We ran PBEsol on IrSe2 [P42/mnm, no. 136] and found that its density of states within about 0.2 eV of the Fermi level is 1.101 states/eV per atom.
We ran r²SCAN on V6MoFe [P4/mmm] (+2.4% biaxial strain in the (001) plane, other dimensions held) and found that its density of states within about 0.2 eV of the Fermi level is 1.076 states/eV per atom and its mean in-plane stress, positive in tension is 10.75 GPa.
When In4Y [P21/m, no. 11] is calculated with HSEsol, the density of states within about 0.2 eV of the Fermi level is 0.349 states/eV per atom.
We ran r2SCAN+SOC on AgPt6Sc [P4/mmm, no. 123] and found that its density of states within about 0.2 eV of the Fermi level is 0.928 states/eV per atom.
When Al2Ta5Ti [P-4m2, no. 115] (constrained to the TiMo5Al2 lattice) is calculated with r²SCAN, the density of states within about 0.2 eV of the Fermi level is 1.141 states/eV per atom.
When Mg2NiAl [P63/mmc] (+1.5% uniaxial strain along [1-100]) is calculated with AM05, the density of states within about 0.2 eV of the Fermi level is 0.353 states/eV per atom.
We ran TPSS on α-TiCl3 [R-3] (on the lattice of VCl3) and found that its density of states within about 0.2 eV of the Fermi level is 0.507 states/eV per atom, its spin polarisation near the Fermi level is 100 % and its largest spin moment on one atom is 0.839 μB.
We ran r²SCAN on TaV4W5 [P4/mmm] and found that its density of states within about 0.2 eV of the Fermi level is 0.786 states/eV per atom, its shear modulus (Hill average) is 55.52 GPa, its Young's modulus (Hill average) is 155.4 GPa, its elastic constant C11 is 373.8 GPa, its elastic constant C12 is 196.4 GPa and its elastic constant C13 is 199.4 GPa.
We ran optB86b-vdW on Cr2AlC MAX phase [P63/mmc] and found that its density of states within about 0.2 eV of the Fermi level is 0.826 states/eV per atom.
When BaSrTaNbO6 [F-43m] is calculated with HSE06, the density of states within about 0.2 eV of the Fermi level is 0.230 states/eV per atom.
When Ag4AlMg3 [I4/mmm, no. 139] (constrained to the Mg3Pd4Al lattice) is calculated with SG4, the density of states within about 0.2 eV of the Fermi level is 0.211 states/eV per atom.
When LiAgInTaTe4 [P222] is calculated with r²SCAN, the density of states within about 0.2 eV of the Fermi level is 0.347 states/eV per atom.